(131) Ta$_6$C$_5$ surface in C2/m, #12 by DFT-r2SCAN -> r²SCAN ΔE$_{ads}$(F) -1.649 eV
Cr3Si-type Mo$_3$Si by DFT-r2SCAN -> r²SCAN ΔE$_{ads}$(F) -1.56 eV
(001) AlNbTi$_2$ surface in Cmcm, #63, slab: large by DFT-r2SCAN -> r²SCAN ΔE$_{ads}$(F) -2.86 eV
Hf$_6$C$_5$O in C2/m, #12 by DFT-r2SCAN -> r²SCAN ΔE$_{ads}$(F) -2.041 eV